First-principles data

DD-PBE0 on HSE06 geometries predicts that F on O's site next to N on O's site in wurtzite ZnO (P63mc) (charge +1, spin 1/2, about Cs symmetry, nucleus: Zn with 3 O at 1.95 to 1.97 Å and 1 N at 2.03 Å, 2.03 Å from the atom with the most spin, mean of 2 alike) (remark: the isotropic part lacks core polarization) has a ⁶⁷Zn isotropic hyperfine interaction A_iso of -1.33 MHz and a ⁶⁷Zn anisotropic hyperfine constant b (A∥ = a + 2b) of 8.25 MHz.
DD-PBE0 on HSE06 geometries predicts that the complex formed by a N-for-O substitution and Zn on the Ga site (N_O–Zn_Ga) in ZnGaInO₄ (P2/m, monoclinic) (Ga and Zn ordered in rows, charge +1, spin 1/2, on the O site with 2 Ga and 2 Zn at a mean 1.99 Å, about Cs symmetry, nucleus: Zn with 4 O at 1.91 to 2.01 Å, part of the defect, 3.16 Å from the atom with the most spin) (remark: this charge is never the stable one; the isotropic part lacks core polarization) has a ⁶⁷Zn isotropic hyperfine interaction A_iso of -0.27 MHz and a ⁶⁷Zn anisotropic hyperfine constant b (A∥ = a + 2b) of 0.10 MHz.